PtNiSi2 (space group Pmn21), (100) surface, 5.2 Å film
functional: rVV10
remark: doubtful: it includes the strain energy of another functional's geometry
surface energy per unit area: 1.71 J m⁻²

Pb3Sn2SeTe4 (space group I4mm), (100) surface, 8.9 Å film
functional: PET-OMAD-S (machine-learned potential)
surface energy per unit area: 0.29 J m⁻²

scheelite-type strontium molybdate(VI), (001) facet, 12.2 Å thin film
functional: RPBE
remark: doubtful: it includes the strain energy of another functional's geometry
surface energy per unit area: 0.25 J m⁻²

Ti3Ag (space group P63/mmc), (0001) surface, 7.2 Å film
functional: DFT-PBEsol
surface energy per unit area: 1.91 J m⁻²